Relaxed structures from a DFT study of Sb on As's site at the As core of the 30° Shockley partial in GaAs (F-43m)

They can include metastable forms and reference structures, such as a clean host or a free molecule. Learned potentials proposed many of the starting structures, and made any amorphous part.

The defect in the dipole's cell (As287Ga288Sb, charge -1, net moment 1 μB), relaxed in r2SCAN:
576
Lattice="21.4436 -19.6645 0.9696 20.3312 19.6645 -0.8532 0 0 16.0337" pbc="T T T"
As 12.494 9.41 -0.363
Ga 28.727 10.222 -0.285
As 17.199 6.135 -0.187
As 24.153 6.123 -0.153
Ga 19.519 6.943 -0.154
Ga 26.459 6.937 -0.205
As 19.491 9.396 -0.164
As 26.428 9.386 -0.208
Ga 14.829 10.217 -0.235
Ga 21.807 10.209 -0.157
As 14.854 12.677 -0.206
Ga 24.22 3.671 -0.1
As 21.806 12.664 -0.12
Ga 17.185 13.488 -0.131
Ga 24.117 13.48 -0.146
As 24.14 15.935 -0.069
Ga 15.231 0.41 0.025
As 17.245 15.943 -0.044
Ga 19.575 16.777 -0.015
As 12.987 -0.454 0.082
Ga 26.86 -2.857 0.235
Ga 12.985 -2.92 0.278
As 31.641 -3.584 0.394
Ga 10.741 -6.322 0.457
Ga 31.622 -6.065 0.493
As 10.757 -3.918 0.46
As 8.396 -7.011 0.6
Ga 6.107 -2.895 0.737
Ga 33.998 -2.807 0.862
As 6.125 -0.416 0.887
Ga 3.883 0.44 0.965
As 41.198 -0.424 1.108
Ga 38.917 0.413 1.166
As 4.213 2.885 1.209
As 34.159 -0.365 1.281
Ga 6.576 3.693 1.276
As 6.634 6.152 1.37
Ga 34.489 3.745 1.508
As 34.529 6.185 1.539
Ga 8.982 6.932 1.552
Ga 11.328 10.256 1.615
As 11.461 2.851 1.678
As 32.189 2.994 1.676
As 13.704 6.153 1.717
Ga 29.91 6.995 1.673
As 29.894 9.432 1.696
Sb 9.585 -0.6 1.829
Ga 13.771 3.703 1.792
Ga 27.679 3.679 1.85
As 27.623 6.134 1.791
Ga 16.029 6.958 1.803
As 16.007 9.412 1.783
As 22.959 9.386 1.844
Ga 18.331 10.219 1.838
Ga 25.269 10.194 1.806
As 25.254 12.641 1.84
As 18.439 2.857 1.904
As 25.383 2.856 1.909
Ga 20.748 3.671 1.916
As 20.682 6.123 1.86
Ga 22.993 6.935 1.852
As 18.341 12.674 1.876
Ga 20.661 13.491 1.896
As 23.222 -0.419 2.046
As 30.041 -0.408 1.954
Ga 25.521 0.403 2.008
As 20.706 15.945 1.98
Ga 23.022 16.779 1.963
As 16.306 -0.417 2.085
Ga 18.594 0.407 2.053
Ga 11.914 0.46 2.051
As 18.724 -16.788 2.211
Ga 21.036 -15.956 2.18
As 21.045 -3.685 2.188
Ga 16.418 -2.87 2.205
Ga 23.356 -2.87 2.19
As 21.104 -13.501 2.254
Ga 16.499 -12.67 2.313
Ga 23.425 -12.682 2.265
As 16.504 -10.221 2.335
As 23.449 -10.225 2.29
Ga 18.812 -9.406 2.29
Ga 25.773 -9.41 2.335
As 18.792 -6.954 2.272
As 25.766 -6.954 2.306
Ga 14.163 -6.165 2.341
Ga 21.102 -6.138 2.256
As 14.129 -3.713 2.288
As 28.051 -3.678 2.283
Ga 30.371 -2.82 2.32
Ga 28.092 -6.133 2.377
Ga 9.559 -3.134 2.438
Ga 32.167 0.655 2.377
As 30.448 -10.255 2.481
Ga 11.885 -9.455 2.46
As 11.874 -7.02 2.482
As 32.792 -6.932 2.534
Ga 7.226 -6.223 2.624
As 7.232 -3.788 2.686
Ga 35.134 -6.149 2.757
As 35.188 -3.692 2.844
Ga 7.376 0.465 2.84
Ga 37.543 -2.89 2.941
As 2.809 -0.42 2.977
Ga 0.532 0.421 3.037
As 37.781 -0.437 3.154
Ga 35.501 0.364 3.249
As 7.774 2.866 3.286
As 35.614 2.853 3.463
Ga 10.177 3.589 3.61
As 10.162 6.078 3.587
Ga 33.381 6.989 3.563
As 12.495 9.411 3.647
Ga 31.084 3.848 3.691
As 31.051 6.262 3.682
Ga 12.493 6.935 3.696
Ga 28.739 10.224 3.723
As 14.945 2.859 3.839
As 28.841 2.862 3.842
As 17.197 6.132 3.823
Ga 26.466 6.949 3.802
As 19.493 9.397 3.844
As 26.434 9.398 3.8
Ga 14.828 10.223 3.776
As 14.847 12.686 3.806
As 21.919 2.854 3.932
Ga 17.262 3.677 3.89
Ga 24.22 3.671 3.908
As 24.16 6.125 3.854
Ga 19.517 6.942 3.857
Ga 21.809 10.212 3.853
As 21.816 12.668 3.888
Ga 17.18 13.49 3.884
Ga 24.13 13.488 3.863
As 24.173 15.945 3.934
Ga 22.061 0.403 4.04
Ga 28.913 0.381 3.979
As 17.233 15.945 3.977
Ga 19.562 16.777 4.001
As 12.839 -0.432 4.144
As 19.768 -0.416 4.061
As 26.628 -0.421 4.056
Ga 15.128 0.41 4.073
As 22.178 -16.782 4.177
Ga 17.575 -15.964 4.234
Ga 24.51 -15.952 4.192
As 17.578 -3.689 4.213
As 24.531 -3.69 4.218
Ga 19.878 -2.868 4.181
As 17.64 -13.505 4.3
As 24.583 -13.496 4.271
Ga 19.95 -12.683 4.267
Ga 26.917 -12.684 4.338
As 19.966 -10.227 4.292
Ga 22.282 -9.41 4.291
As 15.329 -6.963 4.338
As 22.267 -6.955 4.27
Ga 17.631 -6.14 4.276
Ga 24.586 -6.143 4.295
Ga 12.955 -2.89 4.276
Ga 26.848 -2.865 4.252
As 13.051 -10.242 4.441
As 26.95 -10.221 4.353
Ga 15.35 -9.411 4.35
As 29.298 -6.932 4.407
As 31.657 -3.583 4.399
Ga 29.285 -9.406 4.459
Ga 10.7 -6.186 4.486
Ga 31.628 -6.065 4.499
As 10.675 -3.734 4.499
As 8.393 -6.997 4.611
Ga 6.161 -2.903 4.736
Ga 34.037 -2.846 4.855
As 6.331 -0.435 4.868
Ga 32.252 0.65 4.861
Ga 4.038 0.419 4.957
As 41.149 -0.423 5.139
Ga 38.862 0.414 5.208
As 4.239 2.877 5.212
As 34.372 -0.433 5.278
Ga 6.59 3.691 5.29
As 6.643 6.15 5.378
Ga 34.51 3.751 5.486
As 34.537 6.19 5.545
As 32.227 2.975 5.639
Ga 8.989 6.929 5.559
Ga 11.328 10.258 5.624
As 11.401 2.802 5.691
As 13.684 6.122 5.728
Ga 29.904 7.008 5.713
As 29.892 9.442 5.719
Ga 13.729 3.658 5.804
Ga 27.671 3.685 5.828
As 27.619 6.14 5.8
Ga 16.012 6.941 5.81
As 16 9.4 5.789
Ga 18.327 10.211 5.846
Ga 25.273 10.204 5.817
As 30.241 -0.351 5.948
As 18.442 2.859 5.914
As 25.376 2.856 5.918
Ga 20.751 3.673 5.926
As 20.685 6.125 5.868
Ga 22.996 6.938 5.858
As 22.964 9.39 5.852
As 18.344 12.667 5.881
As 25.264 12.653 5.853
Ga 20.664 13.489 5.901
Ga 18.601 0.408 6.046
Ga 25.483 0.403 6.045
As 20.718 15.944 5.98
Ga 23.036 16.781 5.962
As 16.316 -0.418 6.072
As 23.195 -0.422 6.072
Ga 11.604 0.375 6.118
As 18.713 -16.787 6.224
Ga 21.03 -15.957 6.193
As 21.04 -3.686 6.201
Ga 16.407 -2.871 6.206
Ga 23.35 -2.872 6.202
As 21.102 -13.5 6.264
Ga 16.505 -12.666 6.319
Ga 23.423 -12.678 6.276
As 16.505 -10.217 6.346
As 23.451 -10.221 6.299
Ga 18.813 -9.403 6.301
Ga 25.777 -9.406 6.345
As 18.788 -6.952 6.285
As 25.776 -6.947 6.314
Ga 14.161 -6.153 6.343
Ga 21.099 -6.138 6.267
As 14.115 -3.701 6.282
As 28.075 -3.659 6.287
Ga 30.4 -2.784 6.318
Ga 28.104 -6.12 6.383
As 30.451 -10.257 6.489
Ga 11.882 -9.446 6.451
As 11.871 -7.011 6.456
As 32.789 -6.931 6.545
Ga 7.236 -6.197 6.64
Ga 9.534 -2.971 6.563
As 7.238 -3.76 6.721
Ga 35.129 -6.146 6.777
As 35.173 -3.688 6.88
As 2.855 -0.417 6.941
Ga 7.407 0.41 6.944
Ga 37.524 -2.878 6.961
As 9.578 -0.602 7.014
Ga 0.573 0.42 7.01
As 37.699 -0.419 7.205
Ga 35.407 0.442 7.336
As 7.763 2.844 7.299
As 35.599 2.899 7.482
Ga 10.152 3.587 7.622
As 10.158 6.075 7.599
Ga 33.375 6.988 7.569
Ga 31.085 3.729 7.676
As 31.071 6.18 7.679
Ga 12.488 6.932 7.703
As 12.494 9.407 7.654
Ga 28.727 10.237 7.734
As 14.942 2.848 7.844
As 28.813 2.885 7.839
As 17.195 6.132 7.83
Ga 26.46 6.942 7.813
As 26.431 9.393 7.81
Ga 14.828 10.215 7.783
As 14.854 12.676 7.811
Ga 28.999 0.441 7.912
As 21.916 2.853 7.943
Ga 17.253 3.677 7.894
Ga 24.22 3.673 7.918
As 24.154 6.125 7.865
Ga 19.515 6.942 7.864
As 19.491 9.396 7.853
Ga 21.808 10.212 7.861
As 21.812 12.667 7.898
Ga 17.186 13.488 7.887
Ga 24.124 13.489 7.872
As 24.157 15.943 7.948
As 26.701 -0.409 8.031
As 17.249 15.943 7.973
Ga 19.58 16.777 8.002
As 12.9 -0.435 8.106
As 19.735 -0.416 8.08
Ga 15.162 0.398 8.063
Ga 22.032 0.401 8.061
As 22.189 -16.783 8.179
Ga 17.577 -15.959 8.249
Ga 24.521 -15.956 8.193
As 17.562 -3.685 8.223
As 24.541 -3.684 8.223
Ga 19.865 -2.867 8.191
As 17.639 -13.502 8.31
As 24.588 -13.499 8.274
Ga 19.951 -12.682 8.277
Ga 26.922 -12.689 8.346
As 19.97 -10.226 8.3
Ga 22.286 -9.408 8.3
As 15.314 -6.958 8.347
As 22.273 -6.953 8.277
Ga 17.62 -6.138 8.286
Ga 24.592 -6.138 8.301
Ga 12.953 -2.89 8.289
Ga 26.86 -2.857 8.252
As 13.035 -10.23 8.449
As 26.951 -10.225 8.362
Ga 15.339 -9.409 8.358
As 29.294 -6.935 8.417
As 31.642 -3.585 8.411
Ga 29.285 -9.409 8.466
Ga 10.728 -6.255 8.491
Ga 31.622 -6.066 8.511
As 10.718 -3.847 8.493
As 8.397 -6.996 8.62
Ga 6.127 -2.871 8.753
Ga 33.998 -2.807 8.878
As 6.21 -0.406 8.924
Ga 3.954 0.426 8.988
As 41.207 -0.424 9.124
Ga 38.924 0.412 9.181
As 4.224 2.88 9.227
As 34.158 -0.366 9.297
Ga 6.588 3.675 9.297
As 6.639 6.139 9.39
Ga 34.489 3.743 9.523
As 34.53 6.183 9.553
Ga 8.985 6.927 9.567
Ga 11.328 10.254 9.631
As 11.414 2.796 9.694
As 32.189 2.994 9.692
As 13.686 6.125 9.734
Ga 29.91 6.999 9.689
As 29.893 9.438 9.712
Ga 13.727 3.663 9.806
As 27.624 6.136 9.808
Ga 16.013 6.942 9.819
As 16 9.4 9.8
Ga 25.272 10.206 9.823
As 18.433 2.856 9.921
As 25.384 2.857 9.925
Ga 20.744 3.671 9.933
Ga 27.68 3.681 9.866
As 20.68 6.123 9.877
Ga 22.992 6.938 9.869
As 22.963 9.39 9.861
Ga 18.326 10.213 9.855
As 18.341 12.669 9.892
As 25.265 12.654 9.858
Ga 20.661 13.489 9.912
As 9.508 -0.61 9.957
As 30.041 -0.408 9.97
Ga 25.523 0.404 10.024
As 20.712 15.945 9.997
Ga 23.03 16.779 9.977
As 16.274 -0.416 10.11
As 23.226 -0.419 10.061
Ga 11.693 0.364 10.082
Ga 18.569 0.406 10.074
As 18.727 -16.789 10.228
Ga 21.04 -15.958 10.197
As 21.045 -3.686 10.203
Ga 16.398 -2.868 10.224
Ga 23.356 -2.87 10.206
As 21.106 -13.502 10.27
Ga 16.5 -12.669 10.328
Ga 23.427 -12.683 10.282
As 16.505 -10.22 10.349
As 23.45 -10.226 10.307
Ga 18.813 -9.405 10.306
As 18.791 -6.953 10.286
As 25.767 -6.955 10.323
Ga 21.102 -6.138 10.271
As 14.105 -3.697 10.302
As 28.051 -3.678 10.299
Ga 30.372 -2.821 10.336
Ga 25.774 -9.411 10.352
Ga 14.153 -6.149 10.36
Ga 28.093 -6.134 10.393
Ga 32.167 0.655 10.393
As 30.449 -10.259 10.498
Ga 11.879 -9.438 10.478
As 11.863 -6.999 10.501
Ga 9.548 -2.963 10.475
As 32.792 -6.933 10.551
Ga 7.236 -6.191 10.642
As 7.251 -3.755 10.708
Ga 35.134 -6.15 10.774
As 35.188 -3.692 10.861
Ga 7.521 0.396 10.916
Ga 37.544 -2.891 10.956
As 2.829 -0.42 10.988
Ga 0.547 0.419 11.05
As 37.781 -0.438 11.166
Ga 35.501 0.364 11.263
As 7.781 2.836 11.307
As 35.615 2.852 11.478
Ga 10.158 3.586 11.616
As 10.162 6.074 11.607
Ga 33.382 6.986 11.575
Ga 31.084 3.848 11.706
As 31.052 6.261 11.696
Ga 12.49 6.93 11.711
As 12.494 9.407 11.664
Ga 28.739 10.225 11.739
As 17.19 6.125 11.839
Ga 26.466 6.949 11.817
As 26.434 9.399 11.816
Ga 14.826 10.22 11.791
As 14.846 12.683 11.822
As 14.928 2.849 11.852
As 21.919 2.854 11.946
As 28.842 2.861 11.858
Ga 17.25 3.669 11.905
Ga 24.22 3.672 11.923
As 24.161 6.125 11.87
Ga 19.511 6.938 11.873
As 19.49 9.393 11.861
Ga 21.807 10.211 11.869
As 21.815 12.666 11.905
Ga 17.179 13.489 11.899
Ga 24.129 13.488 11.879
Ga 28.914 0.381 11.995
As 17.233 15.944 11.993
As 24.172 15.945 11.956
Ga 19.562 16.776 12.014
As 19.771 -0.418 12.067
As 26.63 -0.421 12.071
Ga 15.07 0.4 12.094
Ga 22.063 0.403 12.052
As 22.183 -16.783 12.194
Ga 17.576 -15.965 12.249
Ga 24.516 -15.955 12.205
As 17.576 -3.691 12.224
As 24.532 -3.691 12.234
Ga 19.876 -2.869 12.195
As 12.761 -0.439 12.177
As 17.64 -13.506 12.315
As 24.585 -13.498 12.288
Ga 19.95 -12.684 12.282
As 19.967 -10.227 12.307
Ga 22.283 -9.41 12.306
As 15.329 -6.962 12.348
As 22.267 -6.956 12.285
Ga 17.631 -6.141 12.29
Ga 24.586 -6.143 12.31
Ga 12.94 -2.887 12.307
Ga 26.849 -2.865 12.268
Ga 26.92 -12.688 12.352
As 13.053 -10.246 12.448
As 26.951 -10.224 12.369
Ga 15.35 -9.41 12.363
As 29.298 -6.933 12.424
As 31.657 -3.583 12.415
Ga 29.285 -9.408 12.475
Ga 10.687 -6.165 12.507
Ga 31.628 -6.066 12.516
As 10.652 -3.707 12.519
As 8.389 -6.995 12.627
Ga 6.158 -2.9 12.753
Ga 34.037 -2.845 12.871
As 6.322 -0.435 12.897
Ga 32.252 0.65 12.876
Ga 4.032 0.421 12.981
As 41.145 -0.423 13.145
Ga 38.86 0.414 13.219
As 4.239 2.878 13.231
As 34.373 -0.432 13.293
Ga 6.595 3.683 13.297
As 6.642 6.144 13.394
Ga 34.51 3.749 13.501
As 34.537 6.188 13.558
Ga 8.987 6.93 13.572
Ga 11.327 10.257 13.639
As 11.388 2.789 13.713
As 32.227 2.974 13.655
As 13.679 6.114 13.745
Ga 29.904 7.003 13.727
As 29.893 9.437 13.732
Ga 13.725 3.648 13.821
Ga 27.671 3.683 13.844
As 27.618 6.137 13.815
Ga 16.009 6.936 13.827
As 15.998 9.395 13.806
Ga 25.272 10.2 13.833
As 18.443 2.857 13.925
As 25.376 2.855 13.934
Ga 20.752 3.672 13.94
As 20.684 6.124 13.883
Ga 22.996 6.936 13.874
As 22.962 9.388 13.868
Ga 18.324 10.208 13.862
As 25.26 12.648 13.87
As 18.341 12.664 13.897
Ga 20.66 13.486 13.917
As 30.241 -0.351 13.965
Ga 18.611 0.408 14.049
As 20.71 15.941 13.997
Ga 23.026 16.779 13.976
As 16.329 -0.423 14.061
As 23.197 -0.422 14.085
Ga 25.485 0.402 14.06
As 18.713 -16.787 14.24
Ga 21.03 -15.956 14.207
As 21.042 -3.688 14.214
Ga 16.414 -2.876 14.22
Ga 23.351 -2.872 14.217
Ga 11.629 0.378 14.221
As 21.101 -13.5 14.279
Ga 16.505 -12.667 14.334
Ga 23.422 -12.677 14.29
As 23.45 -10.22 14.314
Ga 18.814 -9.405 14.316
As 18.79 -6.954 14.298
As 25.775 -6.946 14.33
Ga 21.1 -6.139 14.282
As 14.123 -3.712 14.293
As 28.074 -3.658 14.304
Ga 30.4 -2.783 14.335
As 16.506 -10.219 14.359
Ga 25.777 -9.405 14.359
Ga 14.166 -6.164 14.357
Ga 28.104 -6.12 14.399
As 30.45 -10.257 14.506
Ga 11.885 -9.462 14.458
As 11.879 -7.03 14.45
As 32.788 -6.931 14.561
Ga 9.532 -3.023 14.617
Ga 7.232 -6.21 14.656
As 7.226 -3.77 14.742
Ga 35.129 -6.147 14.793
As 35.172 -3.688 14.896
As 2.825 -0.418 14.948
Ga 37.523 -2.878 14.976
Ga 0.55 0.422 15.021
Ga 7.335 0.427 14.975
As 9.52 -0.618 15.157
As 37.699 -0.418 15.219
As 7.76 2.849 15.322
Ga 35.406 0.443 15.351
As 35.597 2.9 15.499
Ga 10.159 3.6 15.639
As 10.157 6.083 15.618
Ga 33.377 6.983 15.584
Ga 31.085 3.727 15.693
As 31.071 6.178 15.695
Ga 12.491 6.936 15.719
Ga 28.998 0.44 15.929
As 14.955 2.854 15.859
As 28.813 2.884 15.856
Ga 17.266 3.682 15.908
As 26.699 -0.409 16.048
As 21.917 2.852 15.958
As 19.743 -0.417 16.088
Ga 22.037 0.4 16.073
As 22.183 -16.782 16.195
Ga 24.514 -15.952 16.206
As 17.57 -3.69 16.236
As 24.541 -3.683 16.24
Ga 19.872 -2.868 16.205
Ga 17.576 -15.959 16.265
As 17.638 -13.501 16.327
As 24.584 -13.496 16.29
Ga 19.95 -12.682 16.293
As 19.969 -10.226 16.317
Ga 22.285 -9.408 16.316
As 22.272 -6.953 16.293
Ga 17.625 -6.142 16.302
Ga 24.592 -6.138 16.317
Ga 26.918 -12.686 16.356
As 26.949 -10.223 16.376
Ga 15.342 -9.417 16.374
As 15.321 -6.966 16.361
As 29.293 -6.933 16.433
As 13.037 -10.238 16.461
Ga 29.283 -9.407 16.482
